Computed values

formula & symmetry & theory & remark & ω_max(Γ) [cm^-1] \\
\hline
Ag₅Sn & P6̄2m & HSE & without LO-TO splitting & 152 \\